DFT results

Crystal, Symmetry, Case, Theory, Remark, Result
ordered AgBr0.75Cl0.25, Pm-3m, -, GGA-PBE, -, static dielectric constant 21.1
ordered Mg0.5Cd0.5Se0.5S0.5, Cm, -, r²SCAN, -, mean electronic relative permittivity 4.842; long-wavelength refractive index (mean over directions) 2.200
In3AsSb2, I-4m2, "(100) surface, 4.5 Å thick layer", HSE06+D3(BJ), -, electron affinity 3.66 eV
B4AlSbAs4, Cm, -, PET-OMAD-S (machine-learned potential), -, volume 16.1 Å³/atom
ordered CdIn0.5Ga1.5O4, R-3m, -, GGA-PBEsol, -, electron effective mass 0.18 m_e
1T-TiTe2, P-3m1, "sheet, 1 layer", PBE+D3(BJ), -, cleavage energy 0.64 J/m2
WNb, -, "(100) film, about 10 Å thick", LDA, -, computed band gap 0.00 eV
AlGa3SbAs3, R3m, -, optB88-vdW, doubtful: the gap is so narrow that the bands may be crossed or inverted, computed band gap 0.04 eV